Calculated properties

We ran HSE06 hybrid DFT on Cd2Pb2SeTe3 (space group Amm2) and found that its strong optical absorption onset E_onset at 10 μm⁻¹ is 2.196 eV, its optical reflectance for 589 nm light is 32.06 %, its refractive index at a wavelength of 589 nm is 3.590, its extinction coefficient at 589 nm is 0.262, its refractive index at a wavelength of 193 nm is 1.141 and its extinction coefficient at 193 nm is 1.812. We ran evGW@r2SCAN on Pb2HfSnO6 (space group P4/mmm) and found that its strong optical absorption onset E_onset at 10 μm⁻¹ is 4.204 eV, its optical reflectance for 589 nm light is 17.47 %, its refractive index at a wavelength of 589 nm is 2.437, its extinction coefficient at 589 nm is 0.000, its refractive index at a wavelength of 193 nm is 2.672 and its extinction coefficient at 193 nm is 1.394. We ran r2SCAN meta-GGA on Na3Ag3Bi2 (space group R-3m) and found that its strong optical absorption onset E_onset at 10 μm⁻¹ is 1.061 eV, its optical reflectance for 589 nm light is 56.19 %, its refractive index at a wavelength of 589 nm is 3.680, its extinction coefficient at 589 nm is 3.420, its refractive index at a wavelength of 193 nm is 0.864 and its extinction coefficient at 193 nm is 1.569. We ran B3PW91 on CaZnCdWO6 (space group R3) and found that its strong optical absorption onset E_onset at 10 μm⁻¹ is 4.916 eV, its optical reflectance for 589 nm light is 12.36 %, its refractive index at a wavelength of 589 nm is 2.084, its extinction coefficient at 589 nm is 0.000, its refractive index at a wavelength of 193 nm is 1.961 and its extinction coefficient at 193 nm is 1.558. We ran mBJ on SrTiO3 (space group Imma) and found that its strong optical absorption onset E_onset at 10 μm⁻¹ is 3.609 eV, its optical reflectance for 589 nm light is 16.18 %, its refractive index at a wavelength of 589 nm is 2.346, its extinction coefficient at 589 nm is 0.000, its refractive index at a wavelength of 193 nm is 1.665 and its extinction coefficient at 193 nm is 0.881. When SrTiO3 (Pm-3m) is measured, the refractive index is 2.41 (visible light). When Ta2O5 (space group C2/m) (+3% shear strain between [001] and [010]) is calculated with r2SCAN meta-GGA (remark: doubtful: it relaxed to a cell whose proportions differ from the given one's by over 8%), the strong optical absorption onset E_onset at 10 μm⁻¹ is 4.252 eV, the optical reflectance for 589 nm light is 11.28 %, the refractive index at a wavelength of 589 nm is 2.011, the extinction coefficient at 589 nm is 0.000, the refractive index at a wavelength of 193 nm is 2.281 and the extinction coefficient at 193 nm is 1.110. When unstrained Ta2O5 (phase not stated) is measured, the refractive index is 2.24 (single crystal, at 514.5 nm). We ran rev-vdW-DF2 on orthorhombic SnSe (space group Pnma) (+1.2% shear strain between [100] and [010]) and found that its strong optical absorption onset E_onset at 10 μm⁻¹ is 1.268 eV, its optical reflectance for 589 nm light is 53.05 %, its refractive index at a wavelength of 589 nm is 4.929, its extinction coefficient at 589 nm is 2.615, its refractive index at a wavelength of 193 nm is 0.914 and its extinction coefficient at 193 nm is 1.841. When unstrained SnSe (orthorhombic distorted rock salt, Pnma) is measured, the refractive index is 3.9 (300 K). When Rb3ReO4 (space group Imm2) is calculated with TASK, the strong optical absorption onset E_onset at 10 μm⁻¹ is 4.671 eV, the optical reflectance for 589 nm light is 8.315 %, the refractive index at a wavelength of 589 nm is 1.810, the extinction coefficient at 589 nm is 0.000, the refractive index at a wavelength of 193 nm is 2.239 and the extinction coefficient at 193 nm is 1.528. We ran GGA-PBEsol on Cu2SO3 (space group P21/c) (+1.6% biaxial strain in the (010) plane) and found that its strong optical absorption onset E_onset at 10 μm⁻¹ is 2.356 eV, its optical reflectance for 589 nm light is 23.72 %, its refractive index at a wavelength of 589 nm is 2.865, its extinction coefficient at 589 nm is 0.291, its refractive index at a wavelength of 193 nm is 1.869 and its extinction coefficient at 193 nm is 0.854. We ran HSE06 hybrid DFT on Al4SiO4 (space group Cmc21) and found that its strong optical absorption onset E_onset at 10 μm⁻¹ is 4.632 eV, its optical reflectance for 589 nm light is 11.01 %, its refractive index at a wavelength of 589 nm is 1.993, its extinction coefficient at 589 nm is 0.000, its refractive index at a wavelength of 193 nm is 1.741 and its extinction coefficient at 193 nm is 1.643. We ran rev-vdW-DF2 on SO3 (space group P-421c) and found that its strong optical absorption onset E_onset at 10 μm⁻¹ is 6.147 eV, its optical reflectance for 589 nm light is 7.718 %, its refractive index at a wavelength of 589 nm is 1.769, its extinction coefficient at 589 nm is 0.000, its refractive index at a wavelength of 193 nm is 2.425 and its extinction coefficient at 193 nm is 0.497. When AgZn2GaO4 (space group Aem2) is calculated with MVS, the strong optical absorption onset E_onset at 10 μm⁻¹ is 3.042 eV, the optical reflectance for 589 nm light is 12.52 %, the refractive index at a wavelength of 589 nm is 2.046, the extinction coefficient at 589 nm is 0.279, the refractive index at a wavelength of 193 nm is 2.009 and the extinction coefficient at 193 nm is 0.554.